When Sr2SiTe2Se2 in P21/m is calculated with r2SCAN+rVV10, the energy of formation is -1.42 eV per atom.

When ZrTaS4 in P2/m is calculated with r2SCAN+D4, the energy of formation is -1.47 eV per atom.

We ran r2SCAN+rVV10 on H₄N₂TeZn in P2₁, no. 4 and found that its energy of formation is -0.25 eV per atom.

We ran r2SCAN+rVV10 on Mg₂SSe in R3̄m, no. 166 and found that its energy of formation is -1.57 eV per atom.

When Ba₂ISb in R3̄m, no. 166 is calculated with r2SCAN+rVV10, the energy of formation is -1.67 eV per atom.

When AsBiCoO₅ in P1̄, no. 2 is calculated with r2SCAN+rVV10, the energy of formation is -1.41 eV per atom.

When Ag8Bi7CrF32 in C2/m is calculated with r2SCAN0, the energy of formation is -2.20 eV per atom.

We ran DFT-r2SCAN on VCrC in P21212 and found that its energy of formation is -0.28 eV per atom.

We ran DFT-r2SCAN on LaHf3N5 in Cmcm and found that its energy of formation is -1.89 eV per atom.

We ran DFT-r2SCAN on Nb₄O₃₂PdSr₂₃ in Cm, no. 8 and found that its energy of formation is -2.96 eV per atom.

When Cu3Sn in Cmcm is calculated with DFT-r2SCAN, the energy of formation is 0.03 eV per atom. As measured, Cu3Sn (phase not stated) has a formation enthalpy of -8 kcal/mol (298 K).

We ran r2SCAN+rVV10 on Ag₂₄IrP₇Te₃₂ in P1, no. 1 and found that its energy of formation is 0.04 eV per atom.

When Li₁₆NaS₃₂Tl₁₅Zn₁₆ in P1, no. 1 is calculated with r2SCANh, the energy of formation is -0.98 eV per atom.

We ran r2SCAN+rVV10 on As₂BaO₈Zr in C2/m, no. 12 and found that its energy of formation is -2.43 eV per atom.

We ran DFT-r2SCAN on Ge₃LaPd₅ in Cmcm, no. 63 and found that its energy of formation is -0.68 eV per atom.

We ran DFT-r2SCAN on kesterite-type Cu₂SiTe₄Zn and found that its energy of formation is -0.23 eV per atom.